Computed values

Within CHGNet 0.3.0 (machine-learned potential), ordered Hg0.2Cd0.4Zn0.4S in R3m (+2% biaxial strain in the (0001) plane) is found to have a strain energy of 2.913 meV per atom and a half-trace of the in-plane stress tensor (compression negative) of 0.956 GPa.